r²SCAN predicts that FeNi3P2 (Ibam) (remark: metallic, and in good metals electrons carry most of the heat) has a bulk over shear modulus of 2.97, a longitudinal sound speed of 6.37 km/s, a transverse sound speed of 3.07 km/s, a mean sound speed of 3.45 km/s, a Debye temperature of 460 K and a minimum lattice thermal conductivity of 1.4 W/(m K). r²SCAN gives Mn₃RhS₆ (R-3) a log moment slope with log volume of 0.51 and a hydrostatic bulk modulus of 64.9 GPa.